DFT results

| Crystal | Symmetry | System | Method | Remark | Lowest optical phonon frequency at Γ (imaginary shown as negative) [cm-1] |
|---|---|---|---|---|---|
| ordered CuCo2Sn0.75Si0.25 | R-3m, no. 166 | - | SevenNet-l3i5 (machine-learned potential) | - | 39.75 |
| plutonium(III) bromide (PuBr3) | - | free-standing 2D crystal | PET-OMat-S (machine-learned potential) | - | 38.84 |
| MnCoF6 | R-3 | - | MACE-MPA-0 (machine-learned potential) | not the ground state | 92.63 |
| scandium orthoaluminate (ScAlO3) | R-3, no. 148 | - | MACE-MPA-0 (machine-learned potential) | - | 197.1 |